V_O defect in the interface region of a-HfO2 on a-InGaZn4O7, 2.9 Å into the amorphous InGaZn4O7 from interface 2, total charge +2, reaction: H in the O vacancy + H on a nearby anion → the vacancy + H2
functional: HSE06 hybrid DFT
remark: one path at one site in one model; the reactants have a lower arrangement; not checked against measurements
E_a (forward): 0.83 eV
reaction energy: 0.74 eV

a regular Zn-O bond near the interface of amorphous SiO2 on amorphous InGaZnO4 (model 2), 0.1 Å into the amorphous SiO2 from interface 1, total charge 0, reaction: Zn-O + HF → Zn-F + H-O
functional: RPBE
remark: one path at one site in one model; may include a change elsewhere in the stack; not checked against measurements
E_a (forward): 0.44 eV
E_TS − E_FS: 0.95 eV
reaction energy: -0.51 eV

N(Si)2(Ga) dangling-bond defect near the interfaces of Si3N4 with the polar faces of GaN, 1.1 Å into the amorphous Si3N4 from interface 1, the Ga face, (0001), of GaN against Si3N4, total charge 0, reaction: N-H → bare N + H on a nearby anion
functional: HISS
remark: one path at one site in one model; not checked against measurements
E_a (forward): 2.55 eV
E_TS − E_FS: 2.30 eV
reaction energy: 0.25 eV

carbon dangling bond with three silicon back bonds near the interface between SiO2 and the polar surfaces of 4H-SiC, 0.8 Å into the 4H-SiC from interface 2, the C face, (000-1), of 4H-SiC against SiO2, total charge 0, reaction: C-H + HCl → C-Cl + H2
functional: r2SCAN meta-GGA
remark: one path at one site in one model; not checked against measurements
E_a (forward): 6.22 eV
E_TS − E_FS: 3.81 eV
reaction energy: 2.41 eV

regular Si-O bond near the interface of SiO2 on Si0.75Ge0.25(001) strained to Si, 0.8 Å into the amorphous SiO2 from interface 1, total charge 0, reaction: Si-O + H2 → Si-H + H-O
functional: r2SCAN meta-GGA
remark: one path at one site in one model; not checked against measurements
E_a (forward): 3.07 eV
E_TS − E_FS: 0.68 eV
reaction energy: 2.38 eV

V_O defect in the interface region of a-HfO2 on a-In2O3, 2.4 Å into the amorphous In2O3 from interface 1, total charge +1, reaction: H in the O vacancy → the vacancy + H on a nearby anion
functional: HSE06 hybrid DFT
remark: one path at one site in one model; an end point may not be fully relaxed; may include a change elsewhere in the stack; not checked against measurements
E_a (forward): 1.39 eV

regular O atom near the interface of amorphous SiO2 on β-Ga2O3(-201), 0.4 Å into the amorphous SiO2 from interface 2, total charge +1, reaction: O-H → H on another O, sought towards the channel's middle
functional: HISS
remark: one path at one site in one model; not checked against measurements
E_a (forward): 0.73 eV
E_TS − E_FS: 0.30 eV
reaction energy: 0.43 eV

a regular O atom near the interface of amorphous HfO2 on amorphous InGa3Zn2O8, 5.8 Å into the amorphous HfO2 from interface 1, total charge +1, reaction: O-H → H on another O, sought towards the channel's middle
functional: HISS
remark: one path at one site in one model; an end point may not be fully relaxed; the reactants have a lower arrangement; not checked against measurements
E_a (forward): 0.35 eV
reaction energy: 0.01 eV

a Si dangling bond (backed by two Si and one O) near the interface of HfSiO4 on Si(001), 0.6 Å into the Si from interface 2, the lower (001) face of Si against HfSiO4, total charge +1, reaction: Si-H + H on an anion → bare Si + H2
functional: r2SCAN meta-GGA
remark: one path at one site in one model; the reactants have a lower arrangement; the same calculation in HSE06 missed its lab check
E_a (forward): 0.67 eV
reaction energy: 0.49 eV

Si(001)/Si4O5N2 system, Si dangling bond (backed by three Si, a model of the Pb1 centre) near the interface, 1.0 Å into the Si from interface 2, total charge 0, reaction: Si-H → bare Si + H on a nearby anion
functional: RPBE
remark: one path at one site in one model; the same calculation in HSE06 missed its lab check
E_a (forward): 1.69 eV

gallium dangling bond back-bonded to three arsenic atoms near the interface of HfO2 with the (110) surface of GaAs, 1.0 Å into the GaAs from interface 2, the lower (110) face of GaAs against HfO2, total charge +1, reaction: Ga-H + H on an anion → bare Ga + H2
functional: r2SCAN meta-GGA
remark: one path at one site in one model; the reactants have a lower arrangement; not checked against measurements
E_a (forward): 0.04 eV
reaction energy: -0.46 eV

a regular Si-O bond near the interface of HfO2/SiO2 on Si0.75Ge0.25(001) strained to Si, 0.5 Å into the amorphous SiO2 from interface 1, the upper (001) face of Si0.75Ge0.25 against SiO2, total charge 0, reaction: Si-O + NH3 → Si-NH2 + H-O
functional: r2SCAN meta-GGA
remark: one path at one site in one model; not checked against measurements
E_a (forward): 3.12 eV